Relaxed structures from a DFT study of Ga on Sn's site beside a vacancy of S in free-standing monolayer 1T-SnS2

They can include metastable forms and reference structures, such as a clean host or a free molecule. Learned potentials proposed many of the starting structures, and made any amorphous part.

A slab (GaS71Sn35, net moment 1 μB), relaxed in rev-vdW-DF2:
107
Lattice="22.0974 0 0 -11.0487 19.1369 0 0 0 19" pbc="T T F"
S 3.818 4.33 7.882
S 5.514 1.06 8.035
S 0.01 4.272 7.999
S 7.41 4.255 8.048
S 5.547 7.47 8.049
S 11.033 16.926 7.965
S -7.377 17.007 8.026
S 1.697 1.06 8.073
S 9.207 1.06 8.089
S 12.903 1.054 8.117
S 16.599 1.059 8.135
S 11.067 4.247 8.098
S 14.748 4.241 8.122
S 18.399 4.246 8.099
S -1.86 7.447 8.083
S 1.842 7.449 8.053
S 9.227 7.441 8.078
S 12.901 7.433 8.101
S 16.578 7.429 8.108
S -3.684 10.634 8.098
S -0.013 10.639 8.089
S 3.686 10.638 8.09
S 7.368 10.633 8.086
S 11.055 10.619 8.083
S 14.735 10.622 8.093
S -5.531 13.821 8.081
S -1.846 13.822 8.096
S 1.836 13.824 8.102
S 5.52 13.818 8.099
S 9.194 13.801 8.075
S 12.896 13.793 8.06
S -3.691 17.011 8.075
S -0.001 17.01 8.103
S 3.677 17.014 8.111
S 7.36 17.017 8.092
S 20.379 0.99 8.172
Sn 2.008 3.287 9.187
Ga 11.008 18.833 9.306
Sn 3.611 0.004 9.493
Sn 5.565 3.183 9.496
Sn 20.188 3.204 9.536
Sn -0.005 6.381 9.539
Sn 3.704 6.416 9.503
Sn 7.381 6.383 9.541
Sn 9.203 15.938 9.547
Sn 12.869 15.948 9.511
Sn -5.546 15.96 9.546
Sn 9.22 3.185 9.567
Sn 12.893 3.181 9.599
Sn 16.563 3.168 9.623
Sn -3.685 6.389 9.596
Sn 11.058 6.375 9.58
Sn 14.736 6.373 9.598
Sn -5.528 9.573 9.586
Sn -1.845 9.572 9.578
Sn 1.837 9.577 9.563
Sn 5.532 9.579 9.567
Sn 9.213 9.568 9.57
Sn 12.894 9.565 9.579
Sn -3.693 12.765 9.578
Sn -0.006 12.763 9.583
Sn 3.681 12.763 9.583
Sn 7.367 12.757 9.577
Sn 11.048 12.753 9.555
Sn 14.723 12.762 9.565
Sn 1.84 15.948 9.593
Sn 5.53 15.95 9.588
Sn -1.852 15.95 9.579
Sn -3.704 19.132 9.55
Sn -0.001 19.132 9.587
Sn 3.7 19.128 9.607
Sn 7.418 19.122 9.623
S 3.587 2.186 10.904
S 1.852 5.199 10.919
S -9.356 18.163 10.892
S 7.338 2.129 11.031
S 5.506 5.305 10.983
S 9.197 5.312 11.048
S 0.011 8.487 11.044
S 3.682 8.477 11.037
S 7.362 8.492 11.045
S -7.395 14.917 11.025
S 11.051 14.88 11.022
S -5.583 18.102 11.009
S 9.33 18.082 10.978
S 11.03 2.123 11.074
S 14.724 2.118 11.099
S 18.391 2.106 11.118
S 12.886 5.317 11.08
S 16.586 5.312 11.084
S -1.816 5.36 11.073
S -3.679 8.51 11.072
S 11.048 8.5 11.06
S 14.728 8.505 11.073
S -5.537 11.713 11.063
S -1.846 11.695 11.065
S 1.839 11.692 11.062
S 5.523 11.685 11.064
S 9.211 11.689 11.054
S 12.887 11.696 11.052
S -3.71 14.9 11.051
S -0.01 14.885 11.07
S 3.681 14.879 11.073
S 7.382 14.879 11.059
S -1.869 18.082 11.056
S 1.837 18.071 11.081
S 5.541 18.064 11.087

A slab (GaS71Sn35, charge -1), relaxed in rev-vdW-DF2:
107
Lattice="22.0974 0 0 -11.0487 19.1369 0 0 0 19" pbc="T T F"
S 18.278 4.353 7.761
S 11.086 16.885 7.833
S 16.586 1.073 7.885
S 20.41 1.083 7.887
S 14.678 4.261 7.935
S 0.01 4.355 7.923
S 16.548 7.475 7.948
S 9.204 13.772 7.945
S 3.699 17.017 7.945
S 7.395 17.002 7.879
S 9.184 1.06 8.045
S 12.886 1.066 7.976
S 10.997 4.243 8.024
S 12.854 7.433 7.989
S -1.826 7.477 7.975
S -3.684 10.647 7.986
S 3.688 10.632 8.022
S 7.345 10.593 8.016
S 11.031 10.599 7.993
S 14.726 10.624 7.989
S 0.031 10.652 7.994
S -5.512 13.813 7.996
S -1.826 13.833 7.991
S 1.86 13.832 7.987
S 5.537 13.819 7.967
S 12.911 13.783 7.972
S -7.335 17.009 8.012
S -3.665 17.024 8.019
S 0.011 17.021 7.995
S 1.771 0.97 8.121
S 5.493 1.075 8.116
S 7.272 4.226 8.135
S 5.47 7.373 8.121
S 9.158 7.408 8.053
S 1.879 7.451 8.061
S 3.486 4.132 8.359
Sn 20.153 3.319 9.022
Ga 11.151 18.835 9.131
Sn 18.528 0.03 9.309
Sn 14.773 0.006 9.416
Sn 16.562 3.195 9.357
Sn -3.686 6.425 9.401
Sn 14.719 6.381 9.435
Sn 11.051 12.744 9.448
Sn -9.181 15.929 9.446
Sn 5.566 15.973 9.412
Sn 9.252 15.955 9.374
Sn 11.051 0.001 9.488
Sn 9.173 3.174 9.545
Sn 12.878 3.185 9.461
Sn 0.02 6.374 9.499
Sn 11.022 6.366 9.505
Sn 9.19 9.549 9.503
Sn -5.528 9.576 9.468
Sn -1.833 9.588 9.461
Sn 1.843 9.568 9.517
Sn 5.51 9.557 9.53
Sn 12.88 9.559 9.476
Sn -7.361 12.748 9.476
Sn -3.674 12.767 9.474
Sn 0.013 12.769 9.473
Sn 3.7 12.768 9.475
Sn 7.377 12.759 9.457
Sn -5.522 15.945 9.49
Sn -1.835 15.954 9.485
Sn 1.864 15.959 9.461
Sn -3.715 19.13 9.547
Sn 7.322 6.35 9.595
Sn -7.432 19.127 9.579
Sn 5.447 3.146 9.692
Sn 3.627 6.341 9.669
Sn 1.648 3.06 9.991
S 18.55 2.192 10.734
S 9.396 18.194 10.713
S -1.888 5.213 10.83
S 14.789 2.133 10.898
S 12.907 5.307 10.949
S 16.589 5.303 10.865
S -3.696 8.49 10.939
S 14.731 8.488 10.943
S 3.729 14.921 10.928
S 7.415 14.939 10.894
S 11.045 14.867 10.904
S -9.322 18.014 10.903
S 1.895 18.09 10.934
S 5.621 18.123 10.853
S 11.09 2.118 10.981
S 9.223 5.308 11.032
S -0.05 8.54 10.967
S 7.371 8.519 11.025
S 11.051 8.498 10.978
S 3.69 8.576 11.042
S -5.52 11.681 10.96
S -1.842 11.713 10.954
S 1.849 11.726 10.97
S 5.55 11.743 10.969
S 9.211 11.698 10.952
S 12.884 11.679 10.952
S -7.374 14.847 10.962
S -3.668 14.868 10.966
S 0.025 14.896 10.954
S -5.525 18.01 11.011
S -1.816 18.061 10.987
S 7.411 2.096 11.069
S 5.52 5.318 11.14
S 3.829 1.95 11.239
S 1.763 5.596 11.201

A slab (GaS71Sn35, charge -2, net moment 1 μB), relaxed in rev-vdW-DF2:
107
Lattice="22.0974 0 0 -11.0487 19.1369 0 0 0 19" pbc="T T F"
S 18.282 4.351 7.77
S 11.08 16.887 7.823
S 16.586 1.074 7.885
S 20.416 1.063 7.877
S 14.696 4.268 7.936
S 0.022 4.363 7.908
S 9.203 13.773 7.941
S 3.685 17.024 7.941
S 7.406 17.008 7.871
S 9.182 1.061 8.042
S 12.887 1.054 7.974
S 10.987 4.249 8.022
S 9.16 7.396 8.049
S 12.854 7.433 7.992
S -1.828 7.478 7.977
S 16.551 7.459 7.951
S -3.674 10.65 7.99
S 3.696 10.635 8.018
S 7.336 10.599 8.012
S 11.044 10.602 7.99
S 14.716 10.627 7.992
S 0.017 10.655 7.995
S -5.514 13.812 7.998
S -1.829 13.821 7.991
S 1.857 13.832 7.985
S 5.538 13.807 7.961
S 12.912 13.77 7.969
S -7.329 17.008 8.005
S -3.677 17.028 8.015
S 0.018 17.024 7.992
S 1.772 0.971 8.099
S 5.492 1.069 8.108
S 7.28 4.23 8.129
S 1.877 7.441 8.058
S 5.469 7.374 8.117
S 3.481 4.136 8.348
Sn 20.169 3.311 9.03
Ga 11.141 18.841 9.109
Sn 18.527 0.029 9.311
Sn 14.774 0.007 9.416
Sn 16.567 3.192 9.363
Sn -3.683 6.42 9.407
Sn 14.72 6.378 9.441
Sn 11.05 12.744 9.447
Sn -9.186 15.93 9.442
Sn 5.564 15.975 9.409
Sn 9.249 15.956 9.368
Sn 11.051 0.003 9.487
Sn 9.173 3.175 9.542
Sn 12.879 3.185 9.464
Sn 0.019 6.372 9.497
Sn 11.024 6.366 9.506
Sn 9.191 9.549 9.502
Sn -5.529 9.573 9.476
Sn -1.835 9.586 9.467
Sn 1.843 9.569 9.518
Sn 5.511 9.558 9.527
Sn 12.88 9.557 9.48
Sn 14.734 12.746 9.48
Sn -3.676 12.765 9.479
Sn 0.012 12.769 9.475
Sn 3.7 12.77 9.474
Sn 7.376 12.76 9.455
Sn -5.524 15.945 9.489
Sn -1.836 15.954 9.485
Sn 1.863 15.96 9.461
Sn -3.716 19.13 9.542
Sn 7.323 6.351 9.592
Sn -7.437 19.128 9.568
Sn 5.443 3.147 9.686
Sn 3.625 6.34 9.665
Sn 1.636 3.056 9.969
S 18.536 2.183 10.743
S 9.399 18.19 10.71
S -1.882 5.225 10.839
S 14.801 2.125 10.904
S 16.593 5.3 10.873
S -3.684 8.482 10.948
S 3.715 14.916 10.93
S 7.424 14.933 10.893
S 11.035 14.869 10.902
S -9.33 18.032 10.893
S 1.894 18.089 10.935
S 5.619 18.134 10.857
S 11.072 2.112 10.985
S 9.221 5.307 11.032
S 12.904 5.319 10.956
S -0.056 8.533 10.971
S 7.359 8.515 11.027
S 11.059 8.492 10.982
S 14.717 8.482 10.953
S 3.7 8.568 11.043
S -5.522 11.696 10.969
S -1.841 11.712 10.96
S 1.849 11.738 10.974
S 5.55 11.741 10.968
S 9.207 11.71 10.954
S 12.882 11.679 10.956
S -7.372 14.848 10.962
S -3.68 14.867 10.97
S 0.034 14.892 10.958
S -5.53 18.012 11.007
S -1.82 18.073 10.988
S 7.409 2.094 11.065
S 5.517 5.324 11.137
S 3.811 1.95 11.23
S 1.766 5.581 11.195
